Relaxed structures from a DFT study of In on B's site at the As core of the 30° Shockley partial in BAs (F-43m)

They can include metastable forms and reference structures, such as a clean host or a free molecule. Learned potentials proposed many of the starting structures, and made any amorphous part.

The defect in the dipole's cell (As288B287In), relaxed in r2SCAN:
576
Lattice="18.0959 -16.6167 0.8433 17.1672 16.6167 -0.6945 0 0 13.5337" pbc="T T T"
As 10.586 8.003 -0.265
B 24.259 8.645 -0.213
B 12.55 8.669 -0.167
B 14.587 3.102 -0.051
As 14.529 5.177 -0.111
As 20.401 5.18 -0.093
B 16.486 5.866 -0.09
B 22.339 5.879 -0.138
As 16.466 7.938 -0.104
As 22.319 7.94 -0.148
B 18.422 8.624 -0.1
As 12.557 10.741 -0.147
As 18.426 10.695 -0.078
B 14.529 11.41 -0.085
B 20.38 11.379 -0.098
As 18.518 2.415 -0.018
B 20.45 3.113 -0.046
As 20.409 13.449 -0.044
As 14.572 13.481 -0.018
B 16.542 14.171 0.007
As 16.678 -0.353 0.089
B 12.755 0.326 0.104
B 18.603 0.343 0.067
B 22.654 -2.401 0.223
As 10.824 -0.403 0.181
B 10.933 -2.466 0.261
As 24.705 -5.837 0.377
B 9.027 -5.234 0.406
As 9.015 -3.167 0.404
As 26.687 -3.009 0.42
As 7.086 -5.924 0.498
B 26.682 -5.12 0.47
B 5.197 -2.501 0.611
As 5.318 -0.423 0.722
B 28.708 -2.369 0.773
B 3.394 0.337 0.805
As 34.755 -0.353 0.972
B 32.845 0.355 1.019
As 3.492 2.429 1.024
B 5.466 3.096 1.073
As 5.587 5.194 1.137
As 28.853 -0.291 1.154
B 29.111 3.186 1.295
As 29.137 5.234 1.323
B 7.561 5.938 1.339
B 25.252 5.912 1.44
As 25.24 7.959 1.446
B 9.568 8.68 1.394
As 27.179 2.524 1.485
As 11.566 5.172 1.506
As 23.322 5.195 1.54
As 13.521 7.951 1.542
As 21.437 2.423 1.646
B 11.693 3.078 1.633
B 23.361 3.129 1.582
As 17.475 5.176 1.611
B 13.534 5.868 1.562
B 19.42 5.865 1.599
As 19.397 7.931 1.587
B 15.487 8.632 1.584
B 21.342 8.618 1.557
As 15.496 10.709 1.608
As 21.339 10.678 1.578
B 17.459 11.394 1.624
B 21.533 0.353 1.73
As 15.592 2.412 1.666
B 17.531 3.106 1.661
As 17.496 13.468 1.684
B 19.455 14.158 1.673
B 17.734 -13.471 1.843
As 13.775 -0.366 1.794
As 19.602 -0.347 1.763
As 25.397 -0.29 1.752
B 15.695 0.34 1.764
As 9.824 2.237 1.786
As 15.78 -14.171 1.852
As 17.79 -11.4 1.904
B 19.751 -10.708 1.92
As 19.775 -8.634 1.946
B 15.865 -7.945 1.944
As 15.852 -5.878 1.935
B 17.797 -5.184 1.922
As 11.924 -3.154 1.947
As 17.755 -3.114 1.874
B 13.847 -2.438 1.884
B 19.698 -2.418 1.871
B 13.912 -10.699 1.957
As 13.919 -8.638 1.976
B 21.738 -7.943 1.989
As 21.735 -5.865 1.972
B 11.951 -5.218 1.985
B 23.696 -5.16 2.036
As 23.665 -3.083 1.965
B 25.619 -2.351 2.021
B 9.871 0.214 1.95
B 10.024 -7.983 2.061
As 10.018 -5.935 2.063
As 25.674 -8.604 2.166
As 27.678 -5.84 2.21
B 6.115 -5.267 2.222
B 8.049 -2.57 2.169
B 27.166 0.573 2.172
As 6.119 -3.22 2.271
B 29.667 -5.183 2.377
As 29.705 -3.105 2.451
B 31.709 -2.436 2.526
As 8.05 -0.571 2.547
As 2.39 -0.364 2.482
B 6.245 0.326 2.453
B 0.465 0.35 2.535
As 31.898 -0.352 2.696
B 30.023 0.351 2.777
As 6.535 2.389 2.759
As 30.075 2.453 2.926
B 28.164 5.93 3.034
B 26.206 3.29 3.137
As 8.585 5.145 3.058
As 26.206 5.293 3.131
As 10.555 7.961 3.119
B 8.607 3.022 3.185
B 10.561 5.862 3.158
B 22.344 5.872 3.244
As 22.321 7.931 3.235
B 12.531 8.643 3.219
B 24.266 8.615 3.172
As 12.544 10.729 3.24
As 12.696 2.401 3.345
As 24.326 2.461 3.277
B 20.455 3.109 3.337
As 14.538 5.179 3.276
As 20.405 5.176 3.29
B 16.49 5.869 3.294
As 16.469 7.94 3.28
B 18.423 8.626 3.283
As 18.426 10.696 3.305
B 14.521 11.403 3.303
B 20.378 11.381 3.286
As 20.402 13.452 3.34
B 18.614 0.343 3.45
B 24.361 0.372 3.39
As 18.522 2.414 3.366
B 14.622 3.106 3.353
As 14.564 13.478 3.373
B 16.539 14.168 3.396
As 18.676 -14.175 3.528
As 16.68 -0.353 3.473
As 22.478 -0.332 3.459
B 12.822 0.321 3.481
B 14.841 -13.464 3.572
B 20.637 -13.478 3.557
As 14.876 -11.397 3.627
As 20.723 -11.403 3.611
B 16.825 -10.706 3.607
As 16.841 -8.636 3.631
B 18.794 -7.944 3.634
As 18.784 -5.873 3.622
B 14.869 -5.191 3.627
B 20.737 -5.181 3.644
As 14.829 -3.123 3.583
As 20.695 -3.109 3.588
B 16.764 -2.424 3.555
B 22.641 -2.4 3.611
As 10.943 -0.442 3.587
B 22.705 -10.724 3.669
As 11 -8.64 3.744
As 22.728 -8.632 3.697
B 12.943 -7.951 3.679
As 12.93 -5.892 3.672
B 10.959 -2.507 3.665
B 24.692 -7.912 3.812
As 24.704 -5.829 3.77
B 9.055 -5.312 3.787
As 9.059 -3.293 3.787
As 26.701 -3.023 3.799
As 7.095 -5.953 3.882
B 26.686 -5.126 3.854
B 5.176 -2.476 3.988
B 27.226 0.569 3.996
B 28.734 -2.386 4.136
As 5.228 -0.373 4.112
B 3.343 0.351 4.2
As 34.753 -0.356 4.376
As 28.981 -0.315 4.416
B 32.827 0.352 4.428
As 3.537 2.435 4.381
B 5.55 3.111 4.448
As 5.595 5.191 4.529
B 29.128 3.195 4.641
As 27.209 2.516 4.715
As 29.142 5.238 4.692
B 7.582 5.859 4.698
B 9.565 8.669 4.776
As 9.655 2.365 4.939
As 11.571 5.172 4.885
As 23.32 5.196 4.933
B 13.536 5.868 4.945
B 25.25 5.914 4.856
As 13.52 7.946 4.925
As 25.24 7.959 4.856
B 21.345 8.62 4.939
As 25.523 -0.275 5.012
As 21.436 2.424 5.038
B 11.625 3.091 4.965
B 23.357 3.132 4.973
As 17.478 5.176 4.995
B 19.422 5.866 4.982
As 19.399 7.933 4.97
B 15.486 8.63 4.967
As 15.496 10.704 4.99
As 21.342 10.681 4.957
B 17.459 11.391 5.007
As 8.095 -0.571 5.136
B 21.516 0.353 5.137
As 15.605 2.412 5.059
B 17.541 3.106 5.051
As 17.499 13.464 5.068
B 19.457 14.159 5.057
As 15.772 -14.173 5.246
B 17.727 -13.474 5.235
As 13.769 -0.368 5.199
As 19.596 -0.348 5.163
B 9.912 0.3 5.212
B 15.696 0.339 5.161
As 17.788 -11.401 5.289
B 13.914 -10.696 5.333
B 19.753 -10.708 5.305
As 19.774 -8.632 5.331
B 15.865 -7.944 5.326
As 15.853 -5.879 5.316
B 17.797 -5.184 5.305
As 11.928 -3.168 5.348
As 17.755 -3.115 5.258
As 23.677 -3.068 5.346
B 13.849 -2.441 5.277
B 19.696 -2.418 5.256
As 13.921 -8.639 5.356
B 21.74 -7.943 5.373
As 21.739 -5.861 5.355
B 11.954 -5.227 5.382
B 23.701 -5.148 5.421
B 25.644 -2.338 5.385
As 25.692 -8.651 5.522
B 10.023 -7.983 5.466
As 10.019 -5.937 5.473
B 8.071 -2.577 5.466
As 27.673 -5.846 5.594
B 6.119 -5.258 5.593
As 6.129 -3.206 5.63
B 29.657 -5.183 5.766
As 29.691 -3.098 5.845
B 6.341 0.314 5.787
B 31.687 -2.432 5.916
As 2.389 -0.363 5.875
B 0.48 0.35 5.925
As 31.8 -0.34 6.106
As 6.551 2.385 6.14
B 29.851 0.386 6.195
As 30.021 2.468 6.315
As 8.578 5.142 6.442
B 28.175 5.902 6.416
B 8.578 3.029 6.498
B 26.268 3.117 6.51
As 26.242 5.197 6.507
B 10.556 5.855 6.537
As 10.554 7.954 6.501
B 22.34 5.878 6.629
As 22.32 7.94 6.619
B 12.529 8.638 6.599
B 24.26 8.643 6.554
As 12.544 10.722 6.619
B 24.511 0.385 6.739
As 12.636 2.4 6.7
As 18.53 2.415 6.749
As 24.348 2.443 6.653
B 14.591 3.103 6.719
B 20.457 3.113 6.721
As 14.532 5.177 6.657
As 20.404 5.18 6.674
B 16.488 5.866 6.678
As 16.467 7.938 6.663
B 18.423 8.625 6.667
As 18.427 10.696 6.688
B 14.521 11.399 6.681
B 20.382 11.382 6.668
As 14.566 13.473 6.748
As 20.413 13.454 6.72
As 22.557 -0.33 6.821
B 18.608 0.343 6.835
B 16.537 14.166 6.771
As 18.698 -14.176 6.901
B 20.673 -13.476 6.923
B 16.768 -2.427 6.938
As 16.686 -0.355 6.857
B 12.752 0.328 6.873
B 14.811 -13.47 6.957
As 14.865 -11.399 7.01
As 20.73 -11.402 6.993
B 16.818 -10.706 6.989
As 16.837 -8.635 7.013
B 18.791 -7.942 7.016
As 18.784 -5.87 7.005
B 14.872 -5.198 7.01
B 20.739 -5.177 7.025
As 14.836 -3.13 6.967
As 20.701 -3.103 6.969
B 10.934 -2.471 7.032
B 22.652 -2.396 6.99
As 10.818 -0.404 6.951
B 22.708 -10.721 7.053
As 11.003 -8.666 7.127
As 22.73 -8.636 7.078
B 12.946 -7.966 7.062
As 12.937 -5.909 7.055
As 24.707 -5.843 7.144
B 24.703 -7.944 7.177
B 9.028 -5.24 7.175
B 26.681 -5.123 7.237
As 9.018 -3.176 7.176
As 26.686 -3.011 7.187
As 7.087 -5.928 7.265
B 5.203 -2.485 7.369
B 28.707 -2.371 7.54
As 5.332 -0.396 7.475
B 3.402 0.339 7.56
As 34.751 -0.357 7.733
B 32.842 0.354 7.782
As 3.543 2.428 7.755
B 5.547 3.104 7.824
As 28.852 -0.292 7.921
As 5.594 5.19 7.911
B 29.109 3.186 8.062
As 29.136 5.234 8.091
B 7.579 5.861 8.082
As 9.62 2.355 8.248
B 25.252 5.912 8.208
As 25.24 7.958 8.213
B 9.565 8.668 8.155
As 27.178 2.524 8.253
B 11.606 3.084 8.338
As 11.562 5.168 8.266
As 23.323 5.195 8.307
B 13.531 5.864 8.328
As 13.517 7.945 8.308
B 15.483 8.63 8.35
B 21.343 8.617 8.323
As 21.338 10.677 8.343
As 15.606 2.411 8.423
As 21.44 2.424 8.415
B 17.54 3.105 8.423
B 23.363 3.13 8.35
As 17.477 5.175 8.377
B 19.421 5.866 8.366
As 19.397 7.931 8.354
As 15.493 10.706 8.373
B 17.456 11.392 8.39
As 17.493 13.466 8.447
B 19.452 14.157 8.435
As 19.604 -0.347 8.531
As 25.397 -0.289 8.518
B 15.698 0.339 8.527
B 21.534 0.354 8.498
As 15.775 -14.172 8.613
B 17.726 -13.47 8.599
As 17.756 -3.114 8.642
B 13.85 -2.441 8.648
B 19.699 -2.418 8.638
As 13.776 -0.367 8.557
B 9.801 0.291 8.635
As 17.788 -11.399 8.666
B 13.911 -10.7 8.724
B 19.75 -10.704 8.681
As 13.92 -8.64 8.744
As 19.773 -8.631 8.71
B 15.864 -7.946 8.712
As 15.853 -5.879 8.702
As 21.734 -5.863 8.736
B 11.955 -5.229 8.746
B 17.798 -5.184 8.69
As 11.93 -3.169 8.704
As 23.664 -3.081 8.728
B 10.024 -7.985 8.829
B 21.737 -7.942 8.751
As 10.02 -5.939 8.831
B 23.694 -5.156 8.795
B 25.618 -2.351 8.786
As 25.691 -8.65 8.902
B 8.043 -2.568 8.933
B 27.166 0.573 8.94
As 27.676 -5.848 8.973
B 6.114 -5.267 8.984
As 6.115 -3.221 9.03
B 29.663 -5.189 9.143
As 29.704 -3.109 9.217
As 2.383 -0.365 9.236
B 6.222 0.323 9.225
B 31.707 -2.439 9.292
As 8.031 -0.562 9.294
B 0.461 0.349 9.291
As 31.897 -0.354 9.461
B 30.023 0.351 9.543
As 6.51 2.389 9.531
As 30.075 2.453 9.692
B 8.569 3.033 9.818
As 8.573 5.15 9.825
B 28.165 5.929 9.802
B 26.207 3.29 9.905
As 26.206 5.293 9.898
B 10.555 5.86 9.918
As 10.553 7.96 9.883
B 24.265 8.616 9.938
As 24.327 2.461 10.046
As 14.536 5.178 10.037
B 22.344 5.872 10.012
As 16.467 7.938 10.045
As 22.321 7.931 10.002
B 12.53 8.642 9.984
B 18.42 8.624 10.049
As 12.544 10.728 10.006
As 12.685 2.404 10.056
As 18.522 2.414 10.132
B 14.617 3.104 10.082
B 20.455 3.109 10.104
As 20.404 5.177 10.058
B 16.488 5.867 10.059
As 18.422 10.692 10.071
B 14.521 11.402 10.069
B 20.372 11.375 10.051
As 20.391 13.441 10.103
As 14.564 13.478 10.139
As 16.679 -0.353 10.239
As 22.478 -0.332 10.226
B 12.808 0.324 10.231
B 18.614 0.343 10.216
B 24.362 0.372 10.158
B 16.54 14.168 10.161
As 18.672 -14.175 10.268
B 14.841 -13.464 10.337
B 20.63 -13.475 10.278
As 14.829 -3.123 10.349
B 16.764 -2.424 10.321
As 10.925 -0.442 10.291
As 14.876 -11.397 10.393
As 20.719 -11.4 10.368
B 16.825 -10.706 10.372
B 22.7 -10.716 10.431
As 16.84 -8.636 10.397
B 12.944 -7.952 10.447
B 18.793 -7.944 10.4
As 12.931 -5.893 10.439
As 18.784 -5.873 10.389
B 14.869 -5.191 10.393
B 20.737 -5.18 10.409
As 20.696 -3.109 10.355
B 10.957 -2.509 10.394
B 22.641 -2.4 10.376
As 11 -8.64 10.512
As 22.725 -8.629 10.456
B 24.693 -7.915 10.543
As 24.704 -5.83 10.516
As 9.056 -3.288 10.547
As 7.093 -5.951 10.647
B 9.052 -5.309 10.552
B 26.686 -5.125 10.614
As 26.701 -3.023 10.563
B 5.16 -2.498 10.743
B 27.226 0.569 10.764
B 28.734 -2.386 10.901
As 5.189 -0.412 10.856
B 3.32 0.346 10.955
As 34.754 -0.355 11.14
As 3.472 2.439 11.104
As 28.983 -0.315 11.182
B 32.829 0.352 11.192
B 5.438 3.122 11.153
As 5.576 5.204 11.293
As 9.799 2.276 11.425
B 29.13 3.195 11.409
B 7.558 5.935 11.431
As 27.211 2.516 11.483
As 29.143 5.238 11.46
B 9.567 8.683 11.536
As 11.569 5.178 11.645
B 25.25 5.916 11.623
As 25.239 7.961 11.623
B 11.675 3.093 11.686
B 23.356 3.132 11.741
As 23.32 5.197 11.7
B 13.535 5.87 11.709
B 19.42 5.865 11.749
As 19.397 7.932 11.736
As 13.523 7.951 11.691
B 15.488 8.631 11.732
B 21.343 8.619 11.705
As 21.34 10.681 11.723
As 25.524 -0.275 11.779
As 15.59 2.411 11.813
As 21.434 2.424 11.806
B 17.53 3.105 11.811
As 17.474 5.175 11.761
As 15.497 10.706 11.757
B 17.459 11.391 11.774
As 17.499 13.464 11.835
B 19.456 14.157 11.825
As 8.076 -0.551 11.882
As 19.594 -0.347 11.931
B 9.93 0.264 11.929
B 15.688 0.34 11.921
B 21.516 0.352 11.904
As 15.776 -14.173 12.008
B 17.733 -13.474 11.992
As 17.754 -3.114 12.026
B 13.845 -2.438 12.039
B 19.696 -2.419 12.023
As 13.758 -0.366 11.956
As 17.789 -11.401 12.053
B 13.915 -10.696 12.101
B 19.751 -10.709 12.068
As 13.921 -8.637 12.124
As 19.775 -8.633 12.095
B 15.865 -7.944 12.094
B 21.74 -7.941 12.136
As 15.852 -5.878 12.084
As 21.738 -5.861 12.12
B 11.95 -5.219 12.143
B 17.797 -5.184 12.072
As 11.922 -3.155 12.102
As 23.678 -3.072 12.109
B 10.023 -7.981 12.233
As 10.017 -5.933 12.238
B 23.703 -5.154 12.179
B 8.066 -2.562 12.226
B 25.644 -2.339 12.151
As 25.675 -8.605 12.259
As 27.675 -5.837 12.358
B 6.117 -5.257 12.359
As 6.124 -3.205 12.394
B 29.661 -5.177 12.531
B 6.246 0.245 12.523
As 29.693 -3.094 12.611
As 2.385 -0.364 12.644
B 31.691 -2.429 12.683
B 0.477 0.35 12.693
As 6.202 2.28 12.829
As 31.804 -0.338 12.873
B 29.854 0.387 12.962
As 30.026 2.468 13.082
As 8.575 5.44 13.189
B 28.175 5.903 13.182
B 26.268 3.117 13.276
As 26.242 5.198 13.274
B 10.59 5.928 13.299
As 24.348 2.442 13.42
In 8.508 2.976 13.364
B 24.511 0.384 13.506
As 12.638 2.396 13.466
As 22.558 -0.333 13.587
As 18.69 -14.175 13.669
B 14.819 -13.47 13.725
B 20.658 -13.476 13.689
As 14.83 -3.126 13.732
As 20.701 -3.105 13.736
B 16.764 -2.424 13.705
As 14.868 -11.399 13.777
As 20.723 -11.402 13.759
B 16.821 -10.708 13.756
B 22.696 -10.714 13.818
As 16.839 -8.637 13.781
As 22.726 -8.629 13.845
B 12.944 -7.96 13.83
B 18.794 -7.944 13.784
As 12.933 -5.899 13.822
As 18.785 -5.872 13.772
B 14.87 -5.194 13.776
B 20.74 -5.178 13.793
As 11.003 -8.664 13.894
B 24.698 -7.93 13.943
